Formula, Symmetry, Functional, Field gradient Vzz (Pt) [×10²¹ V/m²], Field gradient's asymmetry (Pt), Field gradient Vzz (Au) [×10²¹ V/m²], Field gradient's asymmetry (Au), Quadrupole coupling size (Au) [MHz], Highest NQR line (Au) [MHz]
monoclinic PtAuTe4, "C2/m, no. 12", r²SCAN+rVV10, 5.25, 0.03, -11.2, 0.21, 148, 74.6